Task: estimate the optB88-vdW//rev-vdW-DF2 result for B2* cracking to 2 atomic B* on a CoSi(100) slab with an Co/Si mixed termination (remark: the same calculation in rev-vdW-DF2 missed its lab check; the surface itself rearranges; the saddle has no imaginary mode on a rigid slab; a lower path, on which other bonds change too, may exist; the barrier may be far too high, as the path may not begin at the reactant's lowest pose).
Answer: activation energy from the adsorbed reactant 2.13 eV

Task: estimate the r2SCAN meta-GGA result for an In atom (bonded to 6 O; to 5 O without the defect; 2.91 Å from the defect) at interstitial H (charge -1; as a hydroxyl; nearest metals Zn at 2.1 Å, Ga at 2.4 Å, In at 2.5 Å, Zn at 2.6 Å and Zn at 2.7 Å) in amorphous form of InGaZnO4 (remark: such values missed their lab check, which had only other elements; a learned potential made the glass; metals trap two of the electrons, and in HSE06 such forms are almost never as stable as charge +1; includes a lasting rearrangement of the glass).
Answer: ¹¹⁵In NMR quadrupolar coupling parameter C_Q 193 MHz and electric field gradient asymmetry parameter 0.73

Task: estimate the r2SCAN meta-GGA result for the nitrogen-nitrogen pair (N_Si–N_i) in diamond cubic elemental silicon in Fd-3m (charge 0, C2 symmetry, local vibrational mode: the highest of 4, shared by the defect's N and N).
Answer: kinetic energy distribution (KED) fraction for one of the two N atoms in the defect 0.43, mode kinetic energy fraction on the second of the defect's two N atoms 0.42, mode KE fraction on one Si at 1.79 Å from defect N (higher of 2 values) 0.06, squared amplitude of the normalised mass-weighted eigenvector on a Si atom 1.79 Å from the defect N, smaller of 2 such values 0.06, fractional contribution to the mode kinetic energy from a Si neighbour 1.77 Å away from the N of the defect 0.03 and angular deviation from ⟨110⟩ of the motion of one atom of the defect's nitrogen pair 18 degrees

Q: What does HSE06 hybrid DFT give for an O vacancy near the interface of amorphous Al2O3 on amorphous InGaZn4O7 (2.2 Å into the amorphous InGaZn4O7 from interface 1, at a site bonded to 4 Zn) (remark: one site in one model; a metastable level; the glass itself may hold the carrier; this method missed its lab check; includes rebonding)?
A: The vertical trap level ET − EV(a-InGaZn4O7) for charge +1 → 0 is 2.70 eV, the structural relaxation energy after vertical charging, q = +1 to q = 0 is 1.06 eV, the vertical trap level ET − EV(a-InGaZn4O7) for charge 0 → +1 is 0.34 eV, the structural relaxation energy after vertical charging, q = 0 to q = +1 is 1.30 eV and the ΔQ (+1/0) is 6.3 amu^½ Å.

Task: estimate the HSE06 hybrid DFT result for interstitial O in a non-crystalline In-Ga-Zn mixed oxide (In:Ga:Zn = 3:2:1 by moles of metal) (mean over 3 sites with 1 In + 1 Ga + 1 Zn around the defect's anion, Fermi level at the conduction band minimum, against ½O2) (remark: a learned potential made the glass; not checked against measurements, and a related check on crystals missed).
Answer: formation energy in charge state -2 -0.68 eV

Q: What does r2SCAN-D4/SMD//B3LYP-D4 give for the aqueous cleavage of the Si-O bond of Si(CH(CH3)2)(OH)2-OSiH3 (a cluster model of a low-k film or a silane's monolayer) by water (helped by H3PO4) (3 further explicit waters, etchant at 1 mol/L, associative path) (remark: this method missed its lab check; in ωB97M-V/SMD it lies below a neighboring minimum, so is no barrier from that side)?
A: The Gibbs free energy of TS2 (Si–O bond cleavage with H transfer) relative to the separated reactants at 25 °C is 81.8 kJ mol⁻¹.

Q: What does r2SCAN+rVV10 give for SiMe3Cl adsorbed on amorphous SiO2 with 4.1 Si-CH3 per nm² (coverage 0.69 per nm², intact) (remark: one small patch, and a learned potential made the glass)?
A: The shortest non-bonded adsorbate Cl to surface H distance is 2.76 Å and the largest change in Si-Cl bond length on adsorption is 0.013 Å.

Q: What does r2SCAN+rVV10 on rev-vdW-DF2 geometries give for an ordered monolayer of the thiol C12H26S (R-SH → RS* + ½ H2, R = dodecyl) on unmodified platinum (111) (5 molecules per nm², 1 per cell) (remark: this kind of calculation missed its lab check; such changes were mostly too negative)?
A: The Φ_coated − Φ_uncoated is -2.33 eV.

Task: estimate the rev-vdW-DF2 result for the reaction Ti(CH3CH(CH3)O)4(g) + 3/2 [AlI3]2(g) + 5/2 H2(g) → Al3Ti(s) + 4 CH3C(CH3)O(g) + 9 HI(g) (remark: this method missed its lab check, putting depositions too far uphill).
Answer: reaction energy (electronic) 15.27 eV, ΔrG at 200 °C, pi = 1 bar for every gas 8.40 eV, ΔrG at 300 °C, pi = 1 bar for every gas 7.18 eV and ΔrG at 400 °C, pi = 1 bar for every gas 5.97 eV

Task: estimate the CCSD(T)//ωB97X-D3(BJ) result for gaseous SeOF3 (name: trifluorooxoselenium).
Answer: EA_adiab 5.16 eV

Q: What does optB88-vdW//rev-vdW-DF2 give for the reaction Ta(CH3CH(CH2)CH3)(CH3)3Cl* → Ta(CH3)3Cl* + CH3CH(CH2)CH3* on Al-terminated Al3Ta(110) (remark: the same calculation in rev-vdW-DF2 missed its lab check)?
A: The activation energy from the adsorbed reactant is 0.44 eV.

Q: What does scalar-relativistic PBE0 give for an isolated neutral Sc–Sc atom pair (lowest electronic state found, relative to the separate atoms) (remark: not checked against measurements)?
A: The interatomic potential energy U(r) at r = 0.5 Å is 904.5 eV, the interatomic potential energy U(r) at r = 0.6 Å is 534.9 eV, the interatomic potential energy U(r) at r = 0.7 Å is 317.3 eV, the interatomic potential energy U(r) at r = 0.8 Å is 188.1 eV, the interatomic potential energy U(r) at r = 0.9 Å is 118.5 eV and the interatomic potential energy U(r) at r = 1 Å is 78.27 eV.

Task: estimate the r2SCAN-D4//ωB97X-D3(BJ) result for gaseous Si(NH2)⁻ (triplet, anion of: amidosilicon) (remark: the singlet is spin-contaminated, so the true gap may differ much; a ground state's spin is unsure; the ion is at best metastable).
Answer: electronic energy of the singlet state with respect to the triplet state 0.10 eV

Task: estimate the ωB97M-V//ωB97X-D3(BJ) result for the FeI + I⁻ channel of DEA to gaseous FeI2 (remark: not checked against measurements; a ground state's spin is unsure).
Answer: thermodynamic threshold (T = 0 K) 0.50 eV

Task: estimate the ωB97X-D3(BJ) result for gaseous Ru(C2H4)(CO)2 (name: dicarbonyl(ethylene)ruthenium).
Answer: zero-point energy EZP 1.922 eV

Task: estimate the LC-ωPBE-D3(BJ)/SMD//B3LYP-D4 with no outer waters result for Cu(H2O)4+ + C2H3N = Cu(C2H3N)(H2O)3+ + H2O (aqueous) (ligand, in any protonation state: acetonitrile) (remark: the same calculation in ωB97M-V/SMD missed its lab check; the method's mean absolute error on like measurements is 8.8 log units).
Answer: log10 of the association constant at 25 °C 5.5